Calculated properties

CsLiHfSe3 [Cmcm, No. 63]; r²SCAN+rVV10; frequency of the softest optical mode at the Brillouin-zone center: 39 cm⁻¹; highest zone-centre phonon wavenumber with the longitudinal-optical (LO) correction: 462 cm⁻¹
zirconium nitride bromide [R-3m, No. 166]; r²SCAN+D4; frequency of the softest optical mode at the Brillouin-zone center: 85 cm⁻¹; highest zone-centre phonon wavenumber with the longitudinal-optical (LO) correction: 666 cm⁻¹; minimum principal static dielectric constant εs,min: 5.65
CsBOS [R3m, No. 160]; r²SCAN+rVV10; frequency of the softest optical mode at the Brillouin-zone center: 32 cm⁻¹; highest zone-centre phonon wavenumber with the longitudinal-optical (LO) correction: 1284 cm⁻¹
lead(II) titanate [R3m, No. 160]; r²SCAN+rVV10; frequency of the softest optical mode at the Brillouin-zone center: 55 cm⁻¹; highest zone-centre phonon wavenumber with the longitudinal-optical (LO) correction: 719 cm⁻¹